TiPtSTe3 (space group No. 156) by PBEsol+DMFT => largest long-lived d-shell local moment in the paramagnetic state 0.322 Bohr magnetons, maximum equal-time d-shell moment 1.509 Bohr magnetons
ordered Ta0.5Nb0.5As2 (space group No. 1) by PBEsol+DMFT => largest long-lived d-shell local moment in the paramagnetic state 0.049 Bohr magnetons, maximum equal-time d-shell moment 1.709 Bohr magnetons, ratio of the quasiparticle effective mass to the band mass 1.030